Simulation summary

[LAK on r2SCAN geometries] amorphous In-Zn oxide (In:Zn = 5:1), In atom (bonded to 6 O; to 5 O without the defect; 2.92 Å from the defect) at interstitial H (charge -1; as a hydroxyl; nearest metals In at 2.6 Å, In at 2.6 Å, In at 2.7 Å, Zn at 2.9 Å and In at 2.9 Å) (remark: such values missed their lab check, which had only other elements; a learned potential made the glass; it may ionize in a larger cell; metals trap two of the electrons, and in HSE06 such forms are almost never as stable as charge +1; includes a lasting rearrangement of the glass): ¹¹⁵In nuclear quadrupole coupling constant (C_Q) = -296 MHz